{"formula": "GaP", "case": "Li-for-Ga substitution, charge -1, spin 1/2, about C3v symmetry, nucleus: P with 4 Ga at 2.36 to 2.38 Å, 3.75 Å from the atom with the most spin, mean of 3 alike", "xc": "r²SCAN on HSE06 geometries", "remark": "the isotropic part lacks core polarization", "isotropic ³¹P hyperfine coupling constant [MHz]": 33.5, "dipolar ³¹P hyperfine coupling T (A∥ = A_iso + 2T) [MHz]": 19.1}
{"formula": "InP", "case": "P on the In site next to a C-for-P substitution, charge 0, spin 1/2, about Cs symmetry, nucleus: P with 1 C at 1.79 Å and 2 P at 2.37 to 2.38 Å, part of the defect, 2.6 Å from the atom with the most spin", "xc": "DD-PBE0 on HSE06 geometries", "remark": "the isotropic part lacks core polarization", "isotropic ³¹P hyperfine coupling constant [MHz]": 2146, "dipolar ³¹P hyperfine coupling T (A∥ = A_iso + 2T) [MHz]": 35.4}